When Ti2TaC2N (P-3m1) is calculated with N12, the calculated energy band gap is 0.00 eV.

We ran LDA on a neutral V-on-W antisite in V2W (Fd-3m) (24-atom cell, W-rich) (remark: doubtful: it includes the strain energy of another functional's geometry) and found that its defect formation enthalpy ΔHf is 0.42 eV.

When PtAg2Cu4 (R3m) is calculated with r²SCAN, the volume is 13.8 Å³/atom.

When the (001) surface of ZrTiSn (P4/nmm) (7.7 Å film) is calculated with r²SCAN, the DOS near EF (about ±0.2 eV) is 0.694 states/eV per atom.

We ran PBEsol on Mg15AlPt8 (Imm2) and found that its DOS near EF (about ±0.4 eV) is 0.327 states/eV per atom.

We ran HSE06 on the InBiSe2(11-20) surface (R3m) (8.4 Å thin film) and found that its surface formation energy is 0.21 J/m2.

When the PbSnSe2(101) surface (P4/nmm) (8.0 Å thin film) is calculated with HSE06, the conduction band minimum below the vacuum level is 3.33 eV.

We ran HSE06+D3 on an atomically thin sheet of GaSBr (Pmn21) (number of layers: 1) and found that its calculated Eg (direct) is 3.691 eV.